Calculated properties

Compound; Symmetry; Method; Remark; Energy of mixing from CaLaAlS4 and CaLaGaS4 in the P21/m structure [meV/atom]
monoclinic ordered CaLaAl0.5Ga0.5S4; Pm; LAK; doubtful: it includes the strain energy of another functional's geometry; 0.161